Computed values

According to SevenNet-0+D3(BJ) (machine-learned potential), InGa2Al2P3Sb2 (space group C2) has a bulk modulus of 64 GPa. According to PBEsol, CaZnP (space group C2/m, monoclinic) has a bulk modulus of 63 GPa.